We ran r²SCAN on PbGe$_{3}$O$_{8}$ (space group #65) and found that its hole effective mass m$_{h}$* harmonically averaged over directions is 1.485 m_0, its Voigt–Reuss–Hill shear modulus is 107.0 GPa, its Hill-averaged Young's modulus is 276.0 GPa, its VRH Poisson's ratio is 0.289 and its polycrystalline longitudinal sound velocity is 7.016 km/s.
We ran r²SCAN on BaSr3Br4I4 (space group I4mm) (remark: doubtful) and found that its hole effective mass m$_{h}$* harmonically averaged over directions is 0.986 m_0.
When Sc2NaCuO4 (space group R-3m) (1 + 1 superlattice) is calculated with r²SCAN (remark: doubtful), the hole effective mass m$_{h}$* harmonically averaged over directions is 4.969 m_0.
We ran PBEsol on InSb$_{2}$O$_{4}$Br (space group #123) and found that its hole effective mass m$_{h}$* harmonically averaged over directions is 0.688 m_0, its Voigt–Reuss–Hill shear modulus is 42.61 GPa, its Hill-averaged Young's modulus is 109.2 GPa, its elastic stiffness constant C$_{11}$ is 182.7 GPa and its elastic stiffness constant C$_{12}$ is 119.1 GPa.
When MgZrIrIn (space group #216) is calculated with LDA, the hole effective mass m$_{h}$* harmonically averaged over directions is 0.557 m_0.
We ran PBEsol on Ag$_{3}$SeF (space group #146) and found that its hole effective mass m$_{h}$* harmonically averaged over directions is 0.681 m_0, its Voigt–Reuss–Hill shear modulus is 13.26 GPa, its Hill-averaged Young's modulus is 36.58 GPa, its elastic stiffness constant C$_{11}$ is 85.70 GPa and its elastic stiffness constant C$_{12}$ is 58.54 GPa.
When FrCsBaSrF6 (space group F-43m) is calculated with AM05 (remark: doubtful), the hole effective mass m$_{h}$* harmonically averaged over directions is 1.448 m_0.
We ran r2SCAN+D3(BJ)-ATM+SOC on ordered In$_{0.5}$Al$_{0.25}$Ga$_{0.25}$S$_{0.25}$Se$_{0.75}$ (space group #8) and found that its hole effective mass m$_{h}$* harmonically averaged over directions is 0.365 m_0.
We ran LDA on MgSc$_{2}$Se$_{2}$Te$_{2}$ (space group #1) (remark: doubtful) and found that its hole effective mass m$_{h}$* harmonically averaged over directions is 2.510 m_0.
When Ba$_{2}$Ca$_{2}$As$_{2}$O (space group #139) is calculated with r2SCAN-L, the hole effective mass m$_{h}$* harmonically averaged over directions is 0.309 m_0.
We ran r2SCAN+D3(BJ) on BaSrZrPdO$_{6}$ (space group #216) (remark: doubtful) and found that its hole effective mass m$_{h}$* harmonically averaged over directions is 2.270 m_0.
We ran rVV10 on TeAsBr (space group P3m1) and found that its hole effective mass m$_{h}$* harmonically averaged over directions is 0.500 m_0, its Voigt–Reuss–Hill shear modulus is 17.62 GPa, its Hill-averaged Young's modulus is 44.60 GPa, its elastic stiffness constant C$_{11}$ is 70.57 GPa and its elastic stiffness constant C$_{12}$ is 19.29 GPa.